Calculated properties

A vacancy–tin defect pair (V(Ga)–Sn(Ga)) in monoclinic Ga₂O₃ (charge 0, spin 1, on the Ga site with 4 O at a mean 1.84 Å and the Ga site with 4 O at a mean 1.84 Å, about C2h symmetry, nucleus: O with 2 Ga at 1.98 Å, with the most spin, mean of 2 alike) was studied in r²SCAN on HSE06 geometries, where its ¹⁷O quadrupolar coupling constant CQ equals -14.1 MHz and its Voronoi spin population of the atom equals 0.903 electrons.
Within r²SCAN on HSE06 geometries, a vacancy–titanium defect pair (V(O)–Ti(Zr)) in baddeleyite (ZrO₂) (charge +1, spin 1/2, on the O site with 3 Zr at a mean 2.09 Å, about C1 symmetry, nucleus: O with 1 Ti at 2.09 Å and 3 Zr at 2.16 to 2.30 Å, 2.09 Å from the atom with the most spin) is found to have a ¹⁷O quadrupolar coupling constant CQ of 1.21 MHz and a Voronoi spin population of the atom of 0.007 electrons.
Within DD-PBE0 on HSE06 geometries, a nitrogen–fluorine defect pair (N(O)–F(O)) in zircon-type HfSiO₄ (charge +1, spin 1/2, about Cs symmetry, nucleus: O with 1 Si at 1.63 Å and 2 Hf at 2.11 to 2.29 Å, 2.76 Å from the atom with the most spin, mean of 2 alike) (remark: the sign means little, as η is near 1) is found to have a ¹⁷O quadrupolar coupling constant CQ of -2.79 MHz.
Within HSE06, iridium incorporated on the silicon sublattice in quartz (SiO₂) (space group P3₂21) (charge -2, spin 1/2, about C1 symmetry, nucleus: O with 1 Si at 1.58 Å and 1 Ir at 2.05 Å, part of the defect, 2.05 Å from the atom with the most spin) (remark: the sign means little, as η is near 1) is found to have a ¹⁷O quadrupolar coupling constant CQ of -3.69 MHz and an electric field gradient asymmetry parameter of 1.
C on O's site next to Ti on Hf's site in HfZrO4 (space group Pc) (polar orthorhombic phase, Hf and Zr in alternate (001) planes, charge +1, spin 1/2, on the O site with 2 Hf and 1 Zr at a mean 2.11 Å, about C1 symmetry, nucleus: O with 2 Zr at 2.00 to 2.08 Å and 1 Ti at 2.33 Å, 2.64 Å from the atom with the most spin) was studied in HSE06 (remark: this charge is never the stable one; the sign means little, as η is near 1), where its ¹⁷O quadrupolar coupling constant CQ equals -1.48 MHz and its electric field gradient asymmetry parameter equals 0.91.
A niobium–nitrogen defect pair (Nb(Hf)–N(O)) in monoclinic HfO₂ (charge -1, spin 1/2, on the O site with 4 Hf at a mean 2.20 Å, about C1 symmetry, nucleus: O with 3 Hf at 2.13 to 2.25 Å and 1 Nb at 2.17 Å, 2.17 Å from the atom with the most spin) was studied in DD-PBE0 on HSE06 geometries (remark: the sign means little, as η is near 1), where its ¹⁷O quadrupolar coupling constant CQ equals -1.27 MHz.
Vanadium incorporated on the titanium sublattice in anatase TiO₂ (space group I4₁/amd) (charge -1, spin 1, about C2v symmetry, nucleus: O with 2 Ti at 1.85 to 1.93 Å and 1 V at 2.01 Å, 2.01 Å from the atom with the most spin, mean of 2 alike) was studied in r²SCAN on HSE06 geometries, where its ¹⁷O quadrupolar coupling constant CQ equals -0.96 MHz and its Voronoi spin population of the atom equals 0.026 electrons.
A zirconium–germanium defect pair (Zr(Y)–Ge(Y)) in cubic Y₂O₃ (space group Ia3̄) (charge +1, spin 1/2, on the Y site with 6 O at a mean 2.28 Å and the Y site with 6 O at a mean 2.28 Å, about C1 symmetry, nucleus: O with 1 Zr at 2.00 Å and 2 Y at 2.21 to 2.30 Å, 3.04 Å from the atom with the most spin) was studied in r²SCAN on HSE06 geometries (remark: this charge is never the stable one; the sign means little, as η is near 1), where its ¹⁷O quadrupolar coupling constant CQ equals -1.10 MHz.
Within r²SCAN on HSE06 geometries, ruthenium incorporated on the aluminum sublattice in alpha-Al₂O₃ (charge -2, spin 1/2, about C1 symmetry, nucleus: O with 3 Al at 1.75 to 1.90 Å and 1 Ru at 2.30 Å, 2.3 Å from the atom with the most spin) (remark: this charge is never the stable one) is found to have a ¹⁷O quadrupolar coupling constant CQ of 2.37 MHz and a Voronoi spin population of the atom of 0.094 electrons.